Simulation summary

V₃WSe₈ [Cm, monoclinic] by r²SCAN+rVV10 → n(V 3d) per atom summed over filled states 3.8, centre of gravity of the occupied V 3d states with respect to the top of the valence band -2.02 eV, n(W 5d) per atom summed over filled states 4.9, centre of gravity of the occupied W 5d states with respect to the top of the valence band -3.03 eV, n(Se 4p) per atom summed over filled states 4.3, centre of gravity of the occupied Se 4p states with respect to the top of the valence band -3.07 eV
ZnMn₂O₈ [P3̄, trigonal] by r²SCAN+rVV10 → E(VB) − E(VB−1) 0.00 eV
C16H18 [C2/c] by r²SCAN+rVV10 → electron effective mass at 2° from the normal to the bc plane 1.7 m₀, electron effective mass at 2° from the c axis 2.3 m₀, electron effective mass along b 4.8 m₀
Mg3In3Sn2 [Pmmm] by DFT-r2SCAN → cell volume per atom 23.9 Å3/atom
BaGa [R3̄m, rhombohedral] by r²SCAN+rVV10 → shear modulus 9.6 GPa, Young's modulus 24.9 GPa, Poisson's ratio 0.30, volumetric mass density 4.46 g/cm3, B 19.6 GPa, A_U 15
PuSn3 [Pm-3m] by DFT-r2SCAN → absorption cross section per particle volume (C_abs/V) for a small sphere immersed in water, 400 to 700 nm 12 μm²/μm³, absorption cross section per particle volume (C_abs/V) for a small sphere immersed in water, 700 to 1350 nm 2.6 μm²/μm³
Ba₂HfAs₃ [Cmcm, orthorhombic] by r²SCAN+rVV10 → barycentre of the filled part of the As 4p band referenced to the Fermi energy -2.40 eV
Ba₈SrCa₂ [C2/m, monoclinic] by DFT-r2SCAN → logarithmic volume derivative of the magnetic moment 0.00, B 9.6 GPa
SrPt₂AlSi [I4̄m2, tetragonal] by DFT-r2SCAN → N_4d(E_F) of Sr in states/(eV·Sr atom) 0.42, N_5d(E_F) of Pt in states/(eV·Pt atom) 0.26, N_3p(E_F) of Al in states/(eV·Al atom) 0.40, N_3p(E_F) of Si in states/(eV·Si atom) 0.49
RhTi₃S₆ [R3̄, rhombohedral] by DFT-r2SCAN → bulk modulus K 87 GPa
Cd2P3Cl [C2/c] by DFT-r2SCAN → average Bader volume of Cd 20.2 Å3, average Bader volume of P 21.7 Å3, average Bader volume of Cl 30.2 Å3
LuZn12 [I4/mmm] by DFT-r2SCAN → calculated band-gap energy 0.00 eV
HfTiCo2Ir2Al2 [P-4m2] by DFT-r2SCAN → logarithmic volume derivative of the magnetic moment 1.14, B 202 GPa
Hf₄SbAs₂P [P6̄m2, hexagonal] by DFT-r2SCAN (remark: metallic, and in good metals electrons carry most of the heat) → K/μ 1.85, longitudinal sound velocity 4.66 km s⁻¹, transverse sound velocity 2.61 km s⁻¹, average speed of sound 2.90 km s⁻¹, Debye characteristic temperature 317 K, minimal lattice thermal conductivity (k_min) 0.74 W m-1 K-1
NiPtSbO₆ [P4₂nm, tetragonal] by r²SCAN+U → K/μ 2.34, longitudinal sound velocity 6.45 km s⁻¹, transverse sound velocity 3.36 km s⁻¹, average speed of sound 3.76 km s⁻¹, Debye characteristic temperature 505 K, minimal lattice thermal conductivity (k_min) 1.5 W m-1 K-1
IrBiP [P2₁/c, monoclinic] by DFT-r2SCAN → n(P 3p) per atom summed over filled states 3.5, centre of gravity of the occupied P 3p states with respect to the top of the valence band -4.35 eV
ScHf₆Zr [Amm2, orthorhombic] by DFT-r2SCAN → ω_p 3.59 eV, RMS Fermi velocity 4.32 ×10⁵ m/s, product of electrical resistivity ρ and carrier mean free path λ 17.0 ×10⁻¹⁶ Ω m², ħω_p,min 3.43 eV, highest plasma frequency ω_p in any direction 3.68 eV, resistivity–mean free path product along the best axis 16.8 ×10⁻¹⁶ Ω m²
Mg₂RhIn₅ [Cmcm, orthorhombic] by DFT-r2SCAN → lightness (L*) 89, a* coordinate in CIELAB color space 0.00, CIE 1976 b* coordinate 2, CIE 1976 a,b chroma 2
La₃Co₄ [Immm, orthorhombic] by DFT-r2SCAN → calculated band-gap energy 0.00 eV
TlIO₃ [R3m, rhombohedral] by DFT-HSE06 → calculated band-gap energy 3.80 eV
Hf₂Pd₃ [C2/m, monoclinic] by DFT-r2SCAN → average Bader charge of Hf 1.61 e, average Bader charge of Pd -1.07 e
BaHgSn [P6₃/mmc, hexagonal] by DFT-r2SCAN → N_5d(E_F) of Ba in states/(eV·Ba atom) 0.15, N_5d(E_F) of Hg in states/(eV·Hg atom) 0.003, N_5s(E_F) of Sn in states/(eV·Sn atom) 0.003, N_5p(E_F) of Sn in states/(eV·Sn atom) 0.047
BaCaPd₂Ga₂ [P3̄m1, trigonal] by DFT-r2SCAN → n(Ga 4p) per atom summed over filled states 2.4, barycentre of the filled part of the Ga 4p band referenced to the Fermi energy -2.12 eV
CaCuVTe3 [P21/m] by r²SCAN+rVV10 → μ_0M_s 0.16 T, P(E_F) 80 %